Simulation summary

Calculations on the neutral point defect V_Te (site 1 of 7) in rhombohedral Hg2Zn5Te7 (#160) (42 atoms per supercell, pure elements as reference) with DFT (r2SCAN) yield a formation energy of 1.95 eV.

Calculations on the neutral point defect V_As (site 1 of 2) in tetragonal ordered GaAs0.8Sb0.2 (#119) (30 atoms per supercell, pure elements as reference) with MACE-MPA-0 (machine-learned potential) yield a formation energy of 2.82 eV.

With DFT-PBEsol, we obtain for the neutral point defect V_Sb in monoclinic GaAl2PSb2 (#8) (30 atoms per supercell, pure elements as reference) (remark: doubtful) a formation energy of 2.82 eV.

With DFT-PBEsol, we obtain for the neutral point defect V_Au (12-fold site) in tetragonal CaAu6Ge2 (#123) (36 atoms per supercell, pure elements as reference) (remark: doubtful) a formation energy of 0.42 eV.

Calculations on the neutral point defect O_i in cubic BaSrCoWO6 (#216) (40 atoms per supercell, pure elements as reference) with DFT-PBEsol (remark: not the ground state) yield a formation energy of 1.63 eV.

Calculations on the neutral point defect Bi_In (site 1 of 3) in triclinic BiIn3Sb2Te9 (#1) (30 atoms per supercell, pure elements as reference) with MACE-MPA-0 (machine-learned potential) (remark: doubtful: it includes the strain energy of another functional's geometry) yield a formation energy of 0.12 eV.

Calculations on a neutral Pd vacancy in WPd2 (I4/mmm) (27-atom cell, Pd-rich) with PET-OMat-S (machine-learned potential) yield a formation energy of 2.17 eV.

Calculations on the neutral point defect V_Se (next to 1 Al and 1 Ga) in tetragonal In4Ga3AlSe8 (#111) (32 atoms per supercell, pure elements as reference) with OFR2 (remark: doubtful: it includes the strain energy of another functional's geometry) yield a formation energy of 2.47 eV.

With DFT-PBEsol, we obtain for the neutral point defect V_Ag (site 1 of 2) in orthorhombic Ag3BiSe4 (#31) (32 atoms per supercell, pure elements as reference) (remark: doubtful: a reported test of magnetic order or of stability may not show what is said of it) a formation energy of 0.58 eV.

Calculations on the neutral point defect V_Te (site 3 of 3) in trigonal MgZn5S3Te3 (#156) (36 atoms per supercell, pure elements as reference) with MS1 (remark: doubtful: it includes the strain energy of another functional's geometry) yield a formation energy of 2.03 eV.

With r2SCAN+D3(BJ), we obtain for the neutral point defect V_Ga (site 6 of 6) in trigonal ordered GaTe0.5Se0.5 (#156) (36 atoms per supercell, pure elements as reference) a formation energy of 2.18 eV.

Calculations on the neutral point defect Ca_Pb in orthorhombic CaPbHf2O6 (#44) (40 atoms per supercell, pure elements as reference) with hybrid DFT (HSE06) yield a formation energy of -4.40 eV.

With DFT (LDA), we obtain for a neutral O vacancy in NpCuPO (P4/nmm) (32-atom cell, from the pure elements) a formation energy of 5.54 eV.

With r2SCAN+rVV10, we obtain for the neutral point defect V_Ga (next to 4 As) in monoclinic InGa3NAs3 (#6) (32 atoms per supercell, pure elements as reference) (remark: doubtful: it includes the strain energy of another functional's geometry) a formation energy of 2.01 eV.

With PET-OMat-S (machine-learned potential), we obtain for the neutral point defect H_i in tetragonal CaNi8 (#139) (27 atoms per supercell, pure elements as reference) a formation energy of -0.24 eV.

Calculations on the neutral point defect V_Sc (site 2 of 3) in orthorhombic Sc5As4Se (#71) (30 atoms per supercell, pure elements as reference) with DFT-PBEsol yield a formation energy of 4.62 eV.

With r2SCAN+SOC, we obtain for the neutral point defect V_Cu in tetragonal TlCuF3 (#140) (30 atoms per supercell, pure elements as reference) (remark: doubtful: it includes the strain energy of another functional's geometry) a formation energy of 2.48 eV.

With hybrid DFT (HSE06), we obtain for the neutral point defect Zn_Se (site 5 of 6) in trigonal Cd5ZnSe6 (#156) (36 atoms per supercell, pure elements as reference) (remark: doubtful: it includes the strain energy of another functional's geometry) a formation energy of 4.48 eV.

With DFT (LDA), we obtain for a neutral O vacancy in Ba2ZrRuO6 (Fm-3m) (30-atom cell, from the pure elements) (remark: doubtful: it includes the strain energy of another functional's geometry) a formation energy of 5.29 eV.

With DFT-PBEsol, we obtain for a neutral Co vacancy in RhCo2Al4 (R-3m) (28-atom cell, from the pure elements) a formation energy of 0.87 eV.

With r2SCAN+rVV10, we obtain for the neutral point defect V_Ti (14-fold site) in tetragonal Ti4CoPd (#123) (24 atoms per supercell, pure elements as reference) a formation energy of 2.58 eV.

With revTPSS, we obtain for a neutral Bi vacancy (11-fold site) in Mg8Pt2Bi3 (Cmmm) (26-atom cell, from the pure elements) (remark: doubtful: it includes the strain energy of another functional's geometry) a formation energy of 1.38 eV.

With DFT (r2SCAN), we obtain for a neutral Pd vacancy (site 4 of 5) in Mn3Pd12Sb (P4/mmm) (32-atom cell, from the pure elements) a formation energy of 1.44 eV.

Calculations on the neutral point defect V_Ni (8-fold site) in tetragonal Ni6AuCu2Sn3 (#139) (24 atoms per supercell, pure elements as reference) with r2SCAN+rVV10 yield a formation energy of 0.17 eV.